Calculated properties

calcium hafnium oxide Ca2HfO4 [#55], (100) slab, 8.5 Å thick film; PBEsol; calculated VBM–CBM gap: 2.39 eV
Ba3Mg2As4 [C2/m]; PBEsol; calculated VBM–CBM gap: 0.00 eV
titanium chromium phosphide TiCrP8 [#5]; PBEsol+DMFT; calculated VBM–CBM gap: 0.00 eV
Y3CoTe [P21/m], (010) surface, 9.7 Å film; HISS+SOC; calculated VBM–CBM gap: 0.00 eV
cobalt gallium selenide Co4GaSe8 [#216]; BLYP; calculated VBM–CBM gap: 0.00 eV
calcium tantalum germanide CaTaGe [#129], (101) slab, 7.2 Å thick film; HSE06; calculated VBM–CBM gap: 0.00 eV
intermetallic SrMg2Rh(11-20) slab [#160], 6.9 Å thick film; HSE06; calculated VBM–CBM gap: 0.00 eV
francium thorium iodide Fr2ThI6 [#164], (10-10) slab, 14.5 Å thick film; r2SCAN; calculated VBM–CBM gap: 3.51 eV
titanium niobium germanide TiNbGe [#189], (10-10) slab, 17.8 Å thick film; HSE06; calculated VBM–CBM gap: 0.00 eV
copper indium oxide CuInO3 [#160], (11-20) slab, 5.1 Å thick film; HSE06; calculated VBM–CBM gap: 1.44 eV
intermetallic PtCu5Ni [#1]; LDA; calculated VBM–CBM gap: 0.00 eV
intermetallic PtPd2Al(101) slab [#140], 4.4 Å thick film; PBEsol; calculated VBM–CBM gap: 0.00 eV